Calculated properties

an adlayer of atomic H on Si-terminated hexagonal MoSi2(10-11), 1.07 nm² cell; rev-vdW-DF2 (remark: not checked against measurements; lies above a mixture of thinner and denser layers in rev-vdW-DF2); mean energy of formation per adsorbate from H2(g) at 9.4 per nm²: -0.24 eV